Calculated properties

formula; symmetry; case; functional; remark; result
TiMoTe4; -; two-dimensional structure, uniaxial Δa/a_0 = +1%, with a the shortest lattice vector; SevenNet-l3i5 (machine-learned potential); doubtful: it relaxed to a cell whose proportions differ from the given one's by over 8%; "energy relative to the unstrained cell 0.242 meV/atom; uniaxial stress, positive in tension 0.212 N/m"
Cd3Mn2Te5; No. 166; +2.25% uniaxial strain parallel to [11-20]; MACE-MPA-0 (machine-learned potential); not the ground state; volume 27.5 Å³ per atom
MgAg5VO6; No. 163; -; PBE+U; -; "lattice constant a 5.611 Å; lattice constant c 12.53 Å"
CoCd2; No. 70; -; PBE; -; net magnetic moment 0.36 μB per atom
SnSi4C5; No. 160; -; PET-OMAD-S (machine-learned potential); -; "elastic constant C44 118.3 GPa; Poisson's ratio (Hill average) 0.202; Vickers hardness (empirical estimate) 21.50 GPa; longitudinal speed of sound in a polycrystal 9.480 km/s; transverse speed of sound in a polycrystal 5.795 km/s; elastic Debye temperature 846.4 K"
Li2PdH4; I4/mmm; -; PBE; doubtful; hole mass (harmonic mean over directions) 1.283 m_e
TaZr2C2Si; No. 156; -; rev-vdW-DF2; -; computed band gap 0.00 eV
cubic perovskite CsPbF3; -; ε_biax = -2% in the (001) plane; MACE-MPA-0 (machine-learned potential); -; "energy relative to the unstrained cell 5.616 meV/atom; mean in-plane stress, positive in tension -1.990 GPa"
Pb2ZrTiO6; P4/mmm; at 5 GPa, started as P4/mmm; revTPSS; -; computed band gap 2.24 eV
BaZnCO3F2; No. 176; ε_biax = -1.5% in the (10-10) plane; PET-OMat-S (machine-learned potential); -; "energy relative to the unstrained cell 1.639 meV/atom; mean in-plane stress, positive in tension -1.356 GPa"
HfZrSiGe; No. 6; -; PBEsol; -; formation energy -0.88 eV per atom
AgYF2I2; No. 160; -; PBE+D3(BJ); doubtful; lattice constant c 31.16 Å
rock-salt ScN; No. 225; -; PBE+SOC; -; "density of states within about 0.2 eV of the Fermi level 0.021 states/eV per atom; shear modulus (Hill average) 156.1 GPa; Young's modulus (Hill average) 371.6 GPa; elastic constant C11 388.1 GPa; elastic constant C12 105.7 GPa; elastic constant C44 166.9 GPa"
Ca2TiPbO6; No. 123; -; PBE; doubtful: the gap is so narrow that the bands may be inverted; mean electron effective mass 0.21 electron masses
Pb2CdAs2; Cmc21; +3% shear strain between [100] and [001]; PBE0@PBE; -; computed band gap 1.15 eV
AlGaB4N6; No. 6; ε_biax = -3% in the (001) plane; HSE06@PBE; -; computed smallest direct gap 3.789 eV
Ta3WMo2; No. 38; -; r2SCAN; -; volume 16.7 Å³ per atom
wurtzite GaP; P63mc; -; PBE; -; lowest optical phonon at the zone centre (negative if imaginary) 77.06 cm⁻¹
Hf2Ti3N5; I4/mmm; +0.75% uniaxial strain along [100]; PBEsol; -; "lattice constant c 21.62 Å; density 9.218 g/cm³; mean distance to the nearest neighbour 2.099 Å; shortest distance from Ti to its first shell of neighbours 2.034 Å; longest distance from Ti to its first shell of neighbours 2.241 Å; mean transverse strain -0.187 %"
KMgBiH6; No. 156; -; PBEsol; -; volume 14.7 Å³ per atom
Sc2In3AlN6; Amm2; -; r2SCAN; -; "lattice constant a 4.546 Å; lattice constant b 4.566 Å; lattice constant c 13.49 Å; density 6.469 g/cm³; mean distance to the nearest neighbour 2.174 Å"
InGaS2; No. 187; uniaxial [0001] strain of +3%, laterally clamped; PBE+D3(BJ); without LO-TO splitting; highest zone-center phonon frequency 332 cm⁻¹
LiAg3O2; No. 72; -; PBEsol; -; longest distance from Ag to its first shell of neighbours 2.108 Å
V5CrO9F3; No. 38; -; PBE+U; -; "lattice constant a 9.003 Å; lattice constant b 6.411 Å; lattice constant c 6.928 Å"